GaAsP2Se6 (R3), sheet, 1 layer by rVV10 => valence band maximum below the vacuum level 5.34 eV
(010)-oriented orthorhombic Sc₄AlInN₆ surface (#59), 14.2 Å slab by PBE => valence band maximum below the vacuum level 3.32 eV
(112̄0)-oriented trigonal ordered Cd₀.₅Zn₀.₅O surface (#156), 8.4 Å slab by HSE03 => valence band maximum below the vacuum level 6.44 eV
rhombohedral ordered GaTe₀.₅Se₀.₅ (#160), atomically thin sheet, 1-layer-thick film by rSCAN (remark: doubtful) => valence band maximum below the vacuum level 5.43 eV
hexagonal MoSeTe (#186), atomically thin sheet, number of layers: 2 by rSCAN (remark: doubtful) => valence band maximum below the vacuum level 4.29 eV
(110)-oriented 3C-carborundum surface, H-passivated thin film, t = 12.3 Å by PBE => valence band maximum below the vacuum level 5.09 eV
In₄Ga₂TeSe₅, atomically thin sheet by HSE06 => valence band maximum below the vacuum level 5.96 eV
ordered Sn₀.₂₅Ge₀.₇₅Se, atomically thin sheet by HSE06@PBE (remark: doubtful) => valence band maximum below the vacuum level 4.70 eV
(001)-oriented PdF2-type magnesium difluoride surface, 7.5 Å slab by PBE0@PBE => valence band maximum below the vacuum level 10.41 eV
trigonal BeCl₂ (beryllium dichloride) (#164), atomically thin sheet, 1-layer-thick film by r2SCAN+D3(BJ) => valence band maximum below the vacuum level 8.00 eV
(100)-oriented tetragonal ordered Cd₀.₈Hg₀.₂S surface (#119), 6.3 Å slab by LAK => valence band maximum below the vacuum level 6.11 eV
ordered Ga₀.₅Al₀.₅N, (112̄0)-oriented film, about 8 Å thick, with indium in place of the outermost gallium by PBEsol => valence band maximum below the vacuum level 5.27 eV
InN (indium mononitride), (101̄0) slab, 9.3 Å slab by HSEsol => valence band maximum below the vacuum level 5.76 eV
(100)-oriented orthorhombic ordered GaP₀.₄As₀.₆ surface (#44), 3.9 Å slab by PBEsol => valence band maximum below the vacuum level 5.35 eV
InGaP2 (P3m1), (11-20) surface, 6.0 Å film by PBE+D3 => valence band maximum below the vacuum level 5.52 eV
(112̄0)-oriented trigonal ordered Mg₀.₅Cd₀.₅Se surface (#156), 8.6 Å slab by PBE+D3 => valence band maximum below the vacuum level 6.07 eV
(112̄0)-oriented trigonal ordered Sn₀.₂₅Si₀.₇₅ surface (#156), H-passivated thin film, t = 10.1 Å by r2SCAN => valence band maximum below the vacuum level 4.71 eV
CdZn4Se5 (I-4m2), (100) surface, 6.2 Å film by LDA => valence band maximum below the vacuum level 5.69 eV
ordered Sb₂Se₀.₅Te₂.₅, neutral tellurium vacancy (site 1 of 3) in a sheet, 20-atom host supercell by HSE06@PBE (remark: doubtful) => valence band maximum below the vacuum level 4.66 eV
(111)-oriented pyrite-type magnesium ditelluride surface (#205), 12.3 Å slab by HSE06 => valence band maximum below the vacuum level 6.06 eV
(112̄0)-oriented rhombohedral ordered Ga₀.₅Al₀.₅Sb surface (#160), 11.0 Å slab by rSCAN => valence band maximum below the vacuum level 4.96 eV
AlIn5N6 (P31m), (10-10) surface, 15.8 Å film by PBE => valence band maximum below the vacuum level 5.32 eV
(101̄0)-oriented wurtzite beryllium monoxide surface, 4.7 Å slab by PBEsol => valence band maximum below the vacuum level 6.91 eV
MgZn2O3 (Imm2), (010) surface, 4.8 Å film by HSE06@PBE => valence band maximum below the vacuum level 7.36 eV